Simulation summary

1. FrKS (P4/nmm, no. 129): r²SCAN+rVV10 electron DOS mass mde 0.27 m0, effective density of states for electrons at room temperature 3.6e+18 cm^-3, energy difference between the first and second conduction bands 0.49 eV, hole effective mass mp* 2.3 m0, DOS effective mass m*_DOS (holes) 4.2 m0, effective valence band density of states (300 K) 2.2e+20 cm^-3